{"compound": "HZO", "space_group": "Pc", "system": "substitutional Si impurity at the Hf site, total magnetic moment 0 μB for q = 0 and 1 μB for q = -1, metastable configuration at q = 0", "method": "r2SCAN meta-GGA", "remark": "such energies were too low in their lab check", "vertical photoionisation energy for electron release from charge state -1 [eV]": 2.39}
{"compound": "alpha-quartz SiO2", "space_group": "P3221", "system": "interstitial B, net spin 0 μB at charge +1 and 1 μB at charge 0, in a metastable form at charge 0", "method": "r2SCAN meta-GGA", "remark": "one charge is never the lowest (negative U); such energies were too low in their lab check", "vertical photoionisation energy for electron release from charge state 0 [eV]": 2.62, "vertical emission energy for radiative capture of a hole by the defect in charge state 0 [eV]": 3.99}